| crystal | system | method | remark | Zn 2p core-level shift (CLS) from the mean Zn binding energy in the pristine film [eV] |
|---|---|---|---|---|
| amorphous InGaZnO4 (a-InGaZnO4) | Zn atom (neighbours O at 1.98, 1.99, 1.99 and 2.05 Å; nearest metal Zn at 3.00 Å; 2.2 Å from the defect) at an O vacancy (charge +2; the missing O was bonded to 1 In, 1 Ga and 2 Zn; nearest metals Ga at 2.0 Å, Zn at 2.1 Å, Zn at 2.2 Å, In at 2.4 Å and Ga at 3.5 Å) | r²SCAN ΔSCF | not checked against measurements; a learned potential made the glass; without the cell's charged background, about 0.2 eV higher per unit of positive charge | 0.75 |